Simulation summary

We ran optB88-vdW//r2SCAN+rVV10 on the reaction O-H* + MoO2Cl2 → O-MoO2Cl* + HCl at a full inhibitor layer of bis(dimethylamino)dimethylsilane (bound by SiMe2(NMe2)2 + H* → SiC4H12N* + C2H7N; 2.1 per nm²), less one molecule per cell, on amorphous SiO$_{2}$ with 4.1 OH per 100 Å² of surface (1.45 nm² cell) (remark: not checked against measurements; one patch of a glass that a learned potential made; the reference layer relaxed to a lower form; the slab has a lower form) and found that its reaction energy from the separated reactants to the adsorbed products is -0.11 eV and its reaction energy from the separated reactants to the separated products is 0.24 eV.